Simulation summary

Crystal  Space group  System  Method  Result
orthorhombic copper monoselenide  -  r2SCAN-optimized geometry with lattice parameters a < b < c  r²SCAN + SOC  ballistic conductance per area (across the (001) plane) 0.123 ×10¹⁵ S/m²; ballistic conductance per area (across the (100) plane) 0.398 ×10¹⁵ S/m²; ballistic conductance per area (across the (010) plane) 0.367 ×10¹⁵ S/m²; ballistic conductance per area (across the (110) plane) 0.383 ×10¹⁵ S/m²; ballistic conductance per area (across the (101) plane) 0.389 ×10¹⁵ S/m²; ballistic conductance per area (across the (011) plane) 0.342 ×10¹⁵ S/m²
Zr3O  R-3c, no. 167  structure optimized with r2SCAN  r2SCAN  ballistic conductance per area (across the (0001) plane) 0.298 ×10¹⁵ S/m²; ballistic conductance per area (across the (10-10) plane) 0.172 ×10¹⁵ S/m²; ballistic conductance per area (across the (11-20) plane) 0.171 ×10¹⁵ S/m²; ballistic conductance per area (across the (10-11) plane) 0.188 ×10¹⁵ S/m²